B20 cobalt monosilicide (P2_13, No. 198), Mo_Co, 1 in 16 by OFR2 => substitution energy 1.94 eV
tetragonal yttrium dicarbide (I4/mmm, No. 139), B_C, 1 in 16 by HSE06 hybrid DFT => substitution energy 0.38 eV
L10 FeNi, W_Fe, 1 in 16 by r2SCAN meta-GGA => substitution energy 0.87 eV
TiV2NbO8 (Cmm2), W substituting for Nb, 1 in 4 by HSE06 hybrid DFT => substitution energy 1.67 eV